Formula & Space group & Case & Theory & Remark & Result \\
\hline
PbFI & - & two-dimensional (2D) nanosheet, -1.5% biaxial strain in its plane & GGA-PBE & - & E_vac − E_VBM 6.5 eV \\
Y3NiAlS7 & P63 & spins alternating (0001) planes & LDA & - & magnetic moment 0.0 μB/atom \\
Pb2BiTaO6 & #38 & -1% biaxial strain in the (001) plane & GGA-PBEsol & - & computed minimum vertical band gap 1.772 eV \\
NiCoAl2 & #123 & on the lattice of RuCoAl2 & vdW-DF-C09 & - & computed band-gap energy 0.0 eV \\
MnNiP & #189 & +2.4% biaxial strain in the (10-10) plane & rSCAN & - & magnetic moment 1.0 μB/atom \\
Hf3ZrSe8 & P-42m & - & GGA-PBEsol & - & CBM effective mass 0.34 mₑ \\
Mg3Zn5O8 & #6 & - & GGA-PBE & doubtful: it includes the strain energy of another functional's geometry & heat of formation -2.0 eV/atom \\
TiW & Cmmm & -1.5% uniaxial strain along [010] & WC & - & computed band-gap energy 0.0 eV \\
Ga3AlN4 & Pm & +4.5% shear strain between [010] and [001] & LDA & - & CBM effective mass 0.21 mₑ \\
Ge2HfSiO6 & I4mm & at 6 GPa & GGA-PBEsol & - & average volume per atom 11 A^3/atom \\
Sr2HfRuO6 & #87 & - & GGA-PBE & - & heat of formation -2.6 eV/atom \\
Ru3Co & Immm & - & GGA-PBE & doubtful: it includes the strain energy of another functional's geometry & heat of formation 0.4 eV/atom \\
HfNb2CN2 & #156 & - & GGA-PBEsol & - & DOS within ~0.2 eV of E_F 0.414 states/eV per atom \\
In4Ga2P3As3 & #8 & +1% uniaxial strain along [001] & GGA-PBEsol & - & average volume per atom 25 A^3/atom \\
Ti2PtCo & #123 & - & GGA-PBEsol & - & computed band-gap energy 0.0 eV \\
Pb2TiNbO6 & #123 & - & LDA & - & DOS within ~0.2 eV of E_F 0.229 states/eV per atom \\